Computed values

- Ti2N (titanium nitride) (space group P42/mnm), vacancy-mediated migration of vanadium, on Ti's site, paired with a vacancy of Ti: RPBE on r2SCAN geometries V magnetic moment at the saddle point 1.04 μB